Crystal, Symmetry, Functional, Local magnetic moment on Np [μB]
RbZn2NpBr8, R-3, r²SCAN+rVV10, 3.77